Calculated properties

bare Co(0001), surface Co atom (bonded to 9 Co, and to Cl of the adsorbate; level with the adsorbate-free surface's top heavy atom; one of 3 alike) beside the adsorbed product of the step SiCl4 → SiCl3* + Cl*, coverage 1.19 per nm² by r²SCAN+rVV10 (remark: the product may have lower forms) -> minimum Co–Co bond length 2.41 angstrom, longest Co–Co bond 2.53 angstrom, d(Co–Cl_ads) 2.34 angstrom